r²SCAN+rVV10 predicts that the R3̄m CdCl₂ (0001)/Fm3̄m CaTe (100) interface has a work of separation W_sep of 0.199 J m-2, a shortest film–substrate distance of 3.27 Å and an interface dipole barrier of -0.287 eV.

r²SCAN+rVV10 gives the P6₃/mmc Ti (0001)/Im3̄m V (110) interface a work of separation W_sep of 4.79 J m-2, a shortest film–substrate distance of 2.45 Å and a work function of Ti minus that of V of -0.308 eV.